CoRu3Si8 (space group Pmmm); r2SCAN+rVV10; density of states within about 0.4 eV of the Fermi energy 0.349 states/eV per atom
CuPt-ordered InGaSb2 (space group R3m); PBEsol; ΔE (vs. Cm phase) -78.51 meV atom⁻¹
ordered AuCl0.5Br0.5 (space group P3m1); PET-OMat-S (machine-learned potential); lowest Γ-point phonon frequency excluding acoustic modes (imaginary reported as negative) -79.63 cm⁻¹
thorium titanate (space group C2/c), uniaxial strain ∥ [010]: -1%; r²SCAN; effective mass of electrons 2.90 m_0